DFT results

Th2PtAg2Hg (P-6m2) was studied in r²SCAN, where its formation energy equals -0.47 eV/atom.

Within r2SCAN+rVV10, LuAuS2 (R-3m) is found to have a formation energy of -1.43 eV/atom.

Within r²SCAN, TiNbB4 (P6/mmm) is found to have a formation energy of -0.96 eV/atom.

MgHgIn (P4mm) was studied in r²SCAN, where its formation energy equals -0.12 eV/atom.

Within r²SCAN, Na3BN2 (Immm) is found to have a formation energy of -0.55 eV/atom.

Within r²SCAN, RbBa(CO3)F (P-6m2) is found to have a formation energy of -2.56 eV/atom.

Within r2SCAN+U, CeMoBO6 (P21/c) is found to have a formation energy of -2.78 eV/atom.

Within r2SCAN+rVV10, Na5Bi4 (I4/mmm) is found to have a formation energy of -0.34 eV/atom.

Within r²SCAN, ScAg2 (I4/mmm) is found to have a formation energy of -0.29 eV/atom.

CsCl-type ThSb was studied in r2SCAN+rVV10, where its formation energy equals -0.95 eV/atom.

Within r²SCAN, RbLu2F7 (Cccm) is found to have a formation energy of -4.12 eV/atom.

Within r2SCAN+U, Y2NiCoO6 (R-3) is found to have a formation energy of -2.51 eV/atom.